According to r²SCAN, V2Rh5Pt5 [C2/m] has a ⟨V_Bader⟩(V) of 8.9 Å^3, a ⟨V_Bader⟩(Rh) of 14.1 Å^3 and a ⟨V_Bader⟩(Pt) of 16.3 Å^3.
At the r2SCAN+rVV10 level, Hg2UCl5 [I4/mmm] shows a ⟨V_Bader⟩(Hg) of 34.3 Å^3, a ⟨V_Bader⟩(U) of 18.4 Å^3 and a ⟨V_Bader⟩(Cl) of 32.0 Å^3.
According to r2SCAN+U, BiCu2RuO6 [C2/c] has a ⟨V_Bader⟩(Bi) of 22.5 Å^3, a ⟨V_Bader⟩(Cu) of 11.0 Å^3, a ⟨V_Bader⟩(Ru) of 9.8 Å^3 and a ⟨V_Bader⟩(O) of 12.3 Å^3.
At the r²SCAN level, Ca2Y2In3 [R-3m] shows a ⟨V_Bader⟩(Ca) of 17.8 Å^3, a ⟨V_Bader⟩(Y) of 20.3 Å^3 and a ⟨V_Bader⟩(In) of 45.6 Å^3.
According to r²SCAN, Sc7RhCl12 [R-3] has a ⟨V_Bader⟩(Sc) of 11.1 Å^3, a ⟨V_Bader⟩(Rh) of 30.5 Å^3 and a ⟨V_Bader⟩(Cl) of 30.1 Å^3.
At the r²SCAN level, ZnGa11 [P6/mmm] shows a ⟨V_Bader⟩(Zn) of 16.8 Å^3 and a ⟨V_Bader⟩(Ga) of 18.0 Å^3.
According to r2SCAN+rVV10, EuBi2 [I4_1/amd] has a ⟨V_Bader⟩(Eu) of 21.6 Å^3 and a ⟨V_Bader⟩(Bi) of 36.1 Å^3.
According to r2SCAN+rVV10, PbRuCl6 [C2/m] has a ⟨V_Bader⟩(Pb) of 25.1 Å^3, a ⟨V_Bader⟩(Ru) of 12.5 Å^3 and a ⟨V_Bader⟩(Cl) of 28.2 Å^3.
At the r²SCAN level, Co4Ga3Al [P4/mmm] shows a ⟨V_Bader⟩(Co) of 13.3 Å^3, a ⟨V_Bader⟩(Ga) of 11.4 Å^3 and a ⟨V_Bader⟩(Al) of 5.1 Å^3.
According to r²SCAN, Mg6Pd5Sn [Immm] has a ⟨V_Bader⟩(Mg) of 5.7 Å^3, a ⟨V_Bader⟩(Pd) of 27.3 Å^3 and a ⟨V_Bader⟩(Sn) of 29.7 Å^3.
At the r²SCAN level, FePd5Au6 [Immm] shows a ⟨V_Bader⟩(Fe) of 10.9 Å^3, a ⟨V_Bader⟩(Pd) of 15.3 Å^3 and a ⟨V_Bader⟩(Au) of 17.5 Å^3.
At the r²SCAN level, alpha-germanium(IV) nitride shows a ⟨V_Bader⟩(Ge) of 8.5 Å^3 and a ⟨V_Bader⟩(N) of 15.2 Å^3.
According to r2SCAN+rVV10, Cs2PdSeS [Imm2] has a ⟨V_Bader⟩(Cs) of 34.9 Å^3, a ⟨V_Bader⟩(Pd) of 21.6 Å^3, a ⟨V_Bader⟩(Se) of 31.2 Å^3 and a ⟨V_Bader⟩(S) of 28.0 Å^3.
At the r²SCAN level, TiRh2Sn2 [Pmmn] shows a ⟨V_Bader⟩(Ti) of 10.6 Å^3, a ⟨V_Bader⟩(Rh) of 20.3 Å^3 and a ⟨V_Bader⟩(Sn) of 20.4 Å^3.
At the r2SCAN+rVV10 level, C2H15MgNO11S [P-1] shows a ⟨V_Bader⟩(N) of 11.9 Å^3, a ⟨V_Bader⟩(H) of 2.4 Å^3, a ⟨V_Bader⟩(Mg) of 4.6 Å^3, a ⟨V_Bader⟩(C) of 6.3 Å^3, a ⟨V_Bader⟩(O) of 16.8 Å^3 and a ⟨V_Bader⟩(S) of 3.5 Å^3.
According to r2SCAN+rVV10, C10H12Br4N2Pb [C2/m] has a ⟨V_Bader⟩(N) of 13.0 Å^3, a ⟨V_Bader⟩(H) of 5.5 Å^3, a ⟨V_Bader⟩(Pb) of 25.2 Å^3, a ⟨V_Bader⟩(C) of 10.0 Å^3 and a ⟨V_Bader⟩(Br) of 40.5 Å^3.